Calculated properties

Q: What does r²SCAN+rVV10 give for the neutral point defect V_Al (4-fold site) in CaAgAl₆ (P4/mmm, #123) (32-atom host supercell)?
A: The density of states within about 0.4 eV of the Fermi level is 0.262 states/eV per atom.

Task: estimate the DFT (LDA) result for Cu₄TiSiSe₂Te₄ (Cm, #8).
Answer: density of states within about 0.4 eV of the Fermi level 0.487 states/eV per atom

Task: estimate the r²SCAN+SOC result for Au₇Al₃ (P6₃mc, #186).
Answer: density of states within about 0.4 eV of the Fermi level 0.273 states/eV per atom

Q: What does PBEsol+SOC give for the point defect Nb_Ni in gamma′-Ni₃Al (Pm3̄m, #221) (on 1 of 24 sublattice sites)?
A: The density of states within about 0.4 eV of the Fermi level is 0.883 states/eV per atom, the net spin moment of the cell is 0.027 μB and the largest spin moment on one atom is 0.005 μB.